Formula, Symmetry, Method, Calculated blueshift of the absorption onset from the bandgap [eV], Direct absorption onset at α = 10 μm⁻¹ [eV], α_dir(589 nm) [per μm], Theoretical maximum power conversion efficiency of a 0.5 μm thick solar cell from direct absorption [%]
PSe, C2/m, r2SCAN+rVV10 shifted to the HSE06 gap, 0.49, 3.01, 0.00, 11.9
Na2SrCeTe4, P2/m, r2SCAN+rVV10 shifted to the HSE06 gap, 0.38, 1.85, 27, 22.7